bare (110)-oriented tungsten surface, surface W atom (bonded to 10 W, and to Cl of the adsorbate; level with the adsorbate-free surface's top heavy atom; one of 4 alike) beside reacted BCl3 (split into BCl (on W) and 2 × Cl (on W)), adsorption density 0.88 nm⁻²; RPBE ΔSCF on r²SCAN+rVV10 geometries (remark: its lab check passed, but had no case like this; other products may be lower); core-level W 4f7/2 binding energy (from the Fermi level, calibrated to one measured line) 31.23 eV; core-level W 4f7/2 binding-energy shift (relative to the substrate's own line) -0.17 eV